First-principles data

[PBEsol] ordered CdCuAs₀.₇₅P₀.₂₅ [I4mm]: average DOS within approximately ±0.4 eV of the Fermi level = 0.271 states/eV per atom
[r2SCAN] LaMnRuP2 [I-4m2]: average DOS within approximately ±0.4 eV of the Fermi level = 0.650 states/eV per atom
[r2SCAN] AlGa₄P₂N₂Sb [Imm2]: average DOS within approximately ±0.4 eV of the Fermi level = 0.086 states/eV per atom, maximum zone-centre phonon frequency ω_max of the modelled cell = 648.7 1/cm
[SCAN+rVV10] AuPbSb [F-43m] (remark: doubtful): average DOS within approximately ±0.4 eV of the Fermi level = 0.290 states/eV per atom
[r2SCAN] Mn₂YSi₂ [Fmmm]: average DOS within approximately ±0.4 eV of the Fermi level = 0.538 states/eV per atom, spin polarization ratio near the Fermi energy = -25.49 %, max. atomic spin moment ms = 2.452 μB [measured: Mn2YSi2 (I4/mmm): ordered moment = 2.4 μB (for Mn)]
[WC] Ni₅Ge [P1̄]: average DOS within approximately ±0.4 eV of the Fermi level = 1.423 states/eV per atom, max. atomic spin moment ms = 0.007 μB
[optB88-vdW] RhMo₂Nb₂Ta [I4mm], at 4 GPa: average DOS within approximately ±0.4 eV of the Fermi level = 0.699 states/eV per atom
[HSE06] BaMgCdGe2 [F222]: average DOS within approximately ±0.4 eV of the Fermi level = 0.253 states/eV per atom, maximum zone-centre phonon frequency ω_max of the modelled cell = 242.3 1/cm, energy of mixing ΔE_mix (reference states: BaMg₂Ge₂ and BaCd₂Ge₂, both in space group I4/mmm) = -10.74 meV atom⁻¹
[rVV10] Sn4Te3S2Se3 [Cm]: average DOS within approximately ±0.4 eV of the Fermi level = 0.408 states/eV per atom
[r2SCAN+SOC] Nb₂Se [P4/nmm]: average DOS within approximately ±0.4 eV of the Fermi level = 0.539 states/eV per atom
[r2SCAN] ordered Ta₅Mo₀.₅W₀.₅ [C2/m], +0.75% (001) biaxial strain: average DOS within approximately ±0.4 eV of the Fermi level = 1.098 states/eV per atom, strain energy per atom = 1.782 meV atom⁻¹, mean biaxial stress (tension positive) = 1.956 GPa
[r2SCAN] NbVNi4 [Cmmm]: average DOS within approximately ±0.4 eV of the Fermi level = 0.635 states/eV per atom, maximum zone-centre phonon frequency ω_max of the modelled cell = 280.5 1/cm
[AM05] ordered Hf₀.₇₅Zr₁.₂₅Al [Cm]: average DOS within approximately ±0.4 eV of the Fermi level = 0.746 states/eV per atom
[r2SCAN] Au₃Hf [R3̄m]: average DOS within approximately ±0.4 eV of the Fermi level = 0.893 states/eV per atom
[LDA] Sr6AlFeO2 [Fm-3m]: average DOS within approximately ±0.4 eV of the Fermi level = 1.341 states/eV per atom, max. atomic spin moment ms = 0.000 μB, spin polarization ratio near the Fermi energy = -41.25 %, maximum zone-centre phonon frequency ω_max of the modelled cell = 336.4 1/cm
[WC] Sc3ZnAlIn [I4/mmm]: average DOS within approximately ±0.4 eV of the Fermi level = 0.653 states/eV per atom